- TaW2Co (Fm-3m): PET-OMat-S (machine-learned potential) (remark: not the ground state) isotropic shear modulus μ (Hill approximation) 77.50 GPa, aggregate Young's modulus Y (VRH) 208.2 GPa, second-order elastic constant C11 285.2 GPa, second-order elastic constant C12 189.8 GPa, second-order elastic constant C44 107.3 GPa, ν_VRH 0.343
- L12 TiIr3 (Pm-3m), at 2 GPa: PET-OMAD-S (machine-learned potential) isotropic shear modulus μ (Hill approximation) 187.1 GPa, aggregate Young's modulus Y (VRH) 466.5 GPa, second-order elastic constant C11 482.5 GPa, second-order elastic constant C12 219.2 GPa, second-order elastic constant C44 236.8 GPa, ν_VRH 0.247
- Ni4InSn2Sb (Pmm2, orthorhombic): PET-OMat-S (machine-learned potential) isotropic shear modulus μ (Hill approximation) 36.74 GPa, aggregate Young's modulus Y (VRH) 98.71 GPa, ν_VRH 0.343, polycrystalline longitudinal sound velocity 4.178 km/s, transverse sound velocity v_t of the polycrystalline aggregate 2.041 km/s, elastic-constant Debye temperature T_D 267.1 K
- Sn2PbS3 (I4/mmm, tetragonal), cell parameters taken from Sn2HgS3: rVV10 isotropic shear modulus μ (Hill approximation) 32.90 GPa, aggregate Young's modulus Y (VRH) 85.88 GPa, second-order elastic constant C11 125.6 GPa, second-order elastic constant C12 89.80 GPa, second-order elastic constant C13 21.34 GPa, second-order elastic constant C33 149.3 GPa
- Fe3Ni5 (Cmmm, orthorhombic): EAM (force field) isotropic shear modulus μ (Hill approximation) 61.32 GPa, aggregate Young's modulus Y (VRH) 161.8 GPa, ν_VRH 0.319, polycrystalline longitudinal sound velocity 5.196 km/s, transverse sound velocity v_t of the polycrystalline aggregate 2.679 km/s, elastic-constant Debye temperature T_D 399.1 K
- IrPt5Cu4 (P4/mmm, tetragonal): PET-OMat-S (machine-learned potential) isotropic shear modulus μ (Hill approximation) 72.14 GPa, aggregate Young's modulus Y (VRH) 193.1 GPa, second-order elastic constant C11 330.4 GPa, second-order elastic constant C12 125.5 GPa, second-order elastic constant C13 165.6 GPa, second-order elastic constant C33 229.7 GPa
- CaSnCl6 (R-3, rhombohedral), cell parameters taken from CaTiCl6: LDA isotropic shear modulus μ (Hill approximation) 19.10 GPa, aggregate Young's modulus Y (VRH) 51.18 GPa, second-order elastic constant C11 82.41 GPa, second-order elastic constant C12 42.22 GPa, second-order elastic constant C13 40.38 GPa
- Ta4W2Mo3 (P-3m1): PET-OMAD-S (machine-learned potential) isotropic shear modulus μ (Hill approximation) 76.11 GPa, aggregate Young's modulus Y (VRH) 205.5 GPa, second-order elastic constant C11 325.8 GPa, second-order elastic constant C12 178.4 GPa, second-order elastic constant C13 183.4 GPa, second-order elastic constant C33 317.9 GPa
- PbCdSn4S6 (P2/m, monoclinic): MACE-MPA-0 (machine-learned potential) isotropic shear modulus μ (Hill approximation) 18.56 GPa, aggregate Young's modulus Y (VRH) 50.00 GPa, ν_VRH 0.347, polycrystalline longitudinal sound velocity 3.783 km/s, transverse sound velocity v_t of the polycrystalline aggregate 1.832 km/s, elastic-constant Debye temperature T_D 210.5 K
- HfZr5N6 (P-62m, hexagonal), cell parameters taken from HfZr5O6: SevenNet-0 (machine-learned potential) isotropic shear modulus μ (Hill approximation) 61.52 GPa, aggregate Young's modulus Y (VRH) 167.8 GPa, second-order elastic constant C11 250.4 GPa, second-order elastic constant C12 165.5 GPa, second-order elastic constant C13 157.3 GPa, second-order elastic constant C33 437.8 GPa
- Sc2ZrTaN4 (P2/m, monoclinic): PET-OMat-S (machine-learned potential) isotropic shear modulus μ (Hill approximation) 151.8 GPa, aggregate Young's modulus Y (VRH) 374.1 GPa, ν_VRH 0.232, polycrystalline longitudinal sound velocity 7.553 km/s, transverse sound velocity v_t of the polycrystalline aggregate 4.462 km/s, elastic-constant Debye temperature T_D 654.3 K
- CdZn3O4 (Cm): PBEsol isotropic shear modulus μ (Hill approximation) 30.82 GPa, aggregate Young's modulus Y (VRH) 85.67 GPa, ν_VRH 0.390, polycrystalline longitudinal sound velocity 5.333 km/s, transverse sound velocity v_t of the polycrystalline aggregate 2.265 km/s
- Ag2Sn3PbAs6 (P1, triclinic): MACE-MPA-0 (machine-learned potential) isotropic shear modulus μ (Hill approximation) 10.80 GPa, aggregate Young's modulus Y (VRH) 29.95 GPa, ν_VRH 0.386, polycrystalline longitudinal sound velocity 3.155 km/s, transverse sound velocity v_t of the polycrystalline aggregate 1.358 km/s, elastic-constant Debye temperature T_D 148.7 K
- UPtAs2 (P4/nmm): PET-OMat-S (machine-learned potential) isotropic shear modulus μ (Hill approximation) 40.83 GPa, aggregate Young's modulus Y (VRH) 109.8 GPa, second-order elastic constant C11 167.2 GPa, second-order elastic constant C12 144.6 GPa, second-order elastic constant C13 67.11 GPa, second-order elastic constant C33 177.5 GPa
- LaScPtPdZn4 (Amm2, orthorhombic): PET-OMat-S (machine-learned potential) isotropic shear modulus μ (Hill approximation) 22.16 GPa, aggregate Young's modulus Y (VRH) 60.97 GPa, ν_VRH 0.376, polycrystalline longitudinal sound velocity 3.679 km/s, transverse sound velocity v_t of the polycrystalline aggregate 1.640 km/s, elastic-constant Debye temperature T_D 207.1 K
- TiIrRhGa (I-4m2, tetragonal): PET-MAD-S 1.6 (machine-learned potential) isotropic shear modulus μ (Hill approximation) 90.99 GPa, aggregate Young's modulus Y (VRH) 237.4 GPa, second-order elastic constant C11 295.3 GPa, second-order elastic constant C12 143.3 GPa, second-order elastic constant C13 165.3 GPa, second-order elastic constant C33 285.8 GPa